Calculated properties

Q: What does DFT-HSE06 give for Ga substituting for Mg (Ga_Mg) (site 2 of 5) in Mg14InSn (space group P4/mmm, no. 123) (on 1 of 28 sublattice sites)?
A: The density of states N(E) averaged over approximately E_F ± 0.4 eV is 0.353 states/eV per atom.

Task: estimate the DFT-r2SCAN result for ScPt2Zn (space group P4/mmm, no. 123).
Answer: density of states N(E) averaged over approximately E_F ± 0.4 eV 0.253 states/eV per atom

Task: estimate the DFT-PBEsol result for Ga4N3As (space group Pmn2_1, no. 31) (remark: doubtful).
Answer: density of states N(E) averaged over approximately E_F ± 0.4 eV 0.159 states/eV per atom

Q: What does DFT-PBEsol give for a neutral As antisite on the P site (As_P) in Y4AsP2 (space group P2_1/m, no. 11) (supercell of 28 atoms)?
A: The density of states N(E) averaged over approximately E_F ± 0.4 eV is 0.588 states/eV per atom.

Q: What does DFT (LDA) give for a neutral Pt vacancy (next to 4 Pt and 8 Zn) in RhPt5Zn6 (space group P2/m) (24-atom cell)?
A: The density of states N(E) averaged over approximately E_F ± 0.4 eV is 0.281 states/eV per atom.

Task: estimate the rVV10 result for W substituting for Ta (W_Ta) in TaRuPt2 (space group P4/mmm, no. 123) (on 1 of 8 sublattice sites).
Answer: density of states N(E) averaged over approximately E_F ± 0.4 eV 0.544 states/eV per atom

Task: estimate the DFT-HSE06 result for P substituting for N (P_N) (site 2 of 3) in Ti3VCN3 (space group R3m, no. 160) (on 1 of 12 sublattice sites).
Answer: density of states N(E) averaged over approximately E_F ± 0.4 eV 0.293 states/eV per atom

Q: What does optB88-vdW give for Sr2Au3AgAl4 (space group C222, no. 21)?
A: The density of states N(E) averaged over approximately E_F ± 0.4 eV is 0.476 states/eV per atom.

Q: What does DFT-HSE06 give for Ga substituting for Si (5-fold site) in La2VIr4Si3 (space group P-4m2) (1 in 9)?
A: The density of states N(E) averaged over approximately E_F ± 0.4 eV is 0.410 states/eV per atom, the spin polarisation near the Fermi level is -8.37 %, the net magnetic moment of the simulation cell (spin only) is 5.168 μ_B and the largest single-site spin moment (m_max) is 1.558 μ_B.

Task: estimate the optPBE-vdW result for Zr5CuSb3 (space group P63/mcm).
Answer: density of states N(E) averaged over approximately E_F ± 0.4 eV 0.617 states/eV per atom

Q: What does DFT-r2SCAN give for the neutral Nb vacancy (V_Nb) in NbMoN2 (space group P-6m2, no. 187) (supercell of 36 atoms)?
A: The density of states N(E) averaged over approximately E_F ± 0.4 eV is 0.340 states/eV per atom.

Q: What does HSEsol give for Zn substituting for Sn (Zn_Sn) (4-fold site) in La2Pd4Sn3Ge (space group C222, no. 21) (on 1 of 9 sublattice sites)?
A: The density of states N(E) averaged over approximately E_F ± 0.4 eV is 0.445 states/eV per atom.

Q: What does DFT-r2SCAN give for Y2Ga2Se (space group R-3m, no. 166)?
A: The density of states N(E) averaged over approximately E_F ± 0.4 eV is 0.216 states/eV per atom.

Q: What does optB86b-vdW give for Zr substituting for Ru (Zr_Ru) in Ru2B3 (space group P6_3/mmc, no. 194) (on 1 of 16 sublattice sites)?
A: The density of states N(E) averaged over approximately E_F ± 0.4 eV is 0.241 states/eV per atom.

Q: What does DFT-r2SCAN give for In substituting for Ga in Sc2Ir3Ga (space group P-3m1) (1 in 6) (remark: doubtful)?
A: The density of states N(E) averaged over approximately E_F ± 0.4 eV is 0.200 states/eV per atom.

Task: estimate the HSEsol result for TaPd9Zn2 (space group P4/mmm, no. 123).
Answer: density of states N(E) averaged over approximately E_F ± 0.4 eV 0.498 states/eV per atom

Q: What does r2SCAN+rVV10 give for Se substituting for N (Se_N) in Ti2AlN (space group P6_3/mmc, no. 194) (on 1 of 8 sublattice sites)?
A: The density of states N(E) averaged over approximately E_F ± 0.4 eV is 0.443 states/eV per atom.

Q: What does DFT-r2SCAN give for Zr2VPdN (space group P4/mmm, no. 123) (remark: doubtful: the cells may be in different spin or electronic states, so their differences needn't come from the stated change)?
A: The density of states N(E) averaged over approximately E_F ± 0.4 eV is 0.819 states/eV per atom.

Task: estimate the r2SCAN+D3(BJ)-ATM+SOC result for the neutral S vacancy (V_S) (3-fold site) in In5S8 (space group I-4m2, no. 119) (supercell of 26 atoms).
Answer: density of states N(E) averaged over approximately E_F ± 0.4 eV 0.022 states/eV per atom

Task: estimate the DFT-r2SCAN result for neutral interstitial Pd (Pd_i) in SrPd6In6 (space group C2/m, no. 12) (supercell of 26 atoms).
Answer: density of states N(E) averaged over approximately E_F ± 0.4 eV 0.419 states/eV per atom

Task: estimate the DFT-PBEsol result for Mg2Mo3O8 (space group P63mc) (remark: doubtful: a label or description may not fit the structure that was computed).
Answer: density of states N(E) averaged over approximately E_F ± 0.4 eV 0.076 states/eV per atom

Q: What does optB86b-vdW give for Se substituting for Br (Se_Br) in ThBrCl (space group P2_1/m, no. 11) (on 1 of 8 sublattice sites)?
A: The density of states N(E) averaged over approximately E_F ± 0.4 eV is 0.492 states/eV per atom.

Q: What does HISS give for SrTa3O6 (space group R3m, no. 160)?
A: The density of states N(E) averaged over approximately E_F ± 0.4 eV is 0.273 states/eV per atom.

Q: What does r2SCAN+SOC give for Nb substituting for Hf (Nb_Hf) (site 1 of 2) in Hf2InTe4 (space group P2/m, no. 10) (on 1 of 8 sublattice sites)?
A: The density of states N(E) averaged over approximately E_F ± 0.4 eV is 0.364 states/eV per atom.